Calculated properties

compound  symmetry  system  method  result
orthorhombic ordered In0.25Ga0.75P0.75Sb0.25  Pmm2  -  DFT (PBE)  lattice constant a 4.061 Å; lattice constant b 8.249 Å; lattice constant c 5.767 Å; density 4.630 g/cm³; mean distance to the nearest neighbour 2.455 Å; shortest distance from P to its first shell of neighbours 2.392 Å
Mn2Ni2N  Cmmm  at 12 GPa  optB88-vdW  density of states within about 0.2 eV of the Fermi level 0.753 states/eV per atom; spin polarisation near the Fermi level -26.03 %; largest spin moment on one atom 2.494 μB